Calculated properties

Q: What does r2SCAN meta-GGA give for ordered Ba0.25Sr0.75O2 (Immm) (remark: doubtful: the cell and its end members may not have kept one structure)?
A: The mixing enthalpy with respect to I4/mmm BaO2 and I4/mmm SrO2 is 17.55 meV per atom.